Computed values

| crystal | system | functional | remark | result |
|---|---|---|---|---|
| wurtzite GaN with 8.33% Ca and 8.33% Hf on the cation sublattice | (0001) layer under equibiaxial strain of 0%, one Ga$_{40}$Ca$_{4}$Hf$_{4}$N$_{48}$ special quasi-random cell, domain-wall-free polarity inversion through the h-BN-like layered structure | DFT-r2SCAN | not checked against measurements | energy barrier to polarisation reversal, ΔE$_{b}$ 437.3 meV per formula unit; reaction energy of polarization switching, E$_{final}$ − E$_{initial}$, without dopant rearrangement 13.3 meV per formula unit; spontaneous polarization P$_{s}$ (half the switched charge along c) 123.2 μC cm⁻² |
| Mg-substituted polar orthorhombic Hf$_{0.75}$Zr$_{0.25}$O$_{2}$ with Mg on 6.25% of cation sites and 3.12% of the O sites vacant to compensate it | fully relaxed, one Hf$_{23}$Zr$_{7}$Mg$_{2}$O$_{62}$ SQS, lowest unconstrained polarization switching pathway found for 32 f.u. | DFT-r2SCAN | not checked against measurements | energy barrier to polarisation reversal, ΔE$_{b}$ 32.4 meV per formula unit |
| wurtzite GaN with 4.17% Li and 4.17% Ta on the cation sublattice | σ = 0, Ga$_{44}$Li$_{2}$Ta$_{2}$N$_{48}$ SQS (one configuration), homogeneous P reversal, wurtzite → h-BN-like → inverted wurtzite | r2SCAN+rVV10 | not checked against measurements | energy barrier to polarisation reversal, ΔE$_{b}$ 384.8 meV per formula unit; reaction energy of polarization switching, E$_{final}$ − E$_{initial}$, without dopant rearrangement 2.8 meV per formula unit; spontaneous polarization P$_{s}$ (half the switched charge along c) 132.2 μC cm⁻² |
| Y-doped wurtzite Al$_{0.67}$Sc$_{0.33}$N with Y on 16.7% of cation sites | (0001) layer under equibiaxial strain of 0%, one Al$_{24}$Sc$_{16}$Y$_{8}$N$_{48}$ special quasi-random cell, domain-wall-free polarity inversion through the h-BN-like layered structure | HSE06 on r2SCAN+rVV10 geometries | not checked against measurements | energy barrier to polarisation reversal, ΔE$_{b}$ 172.0 meV per formula unit |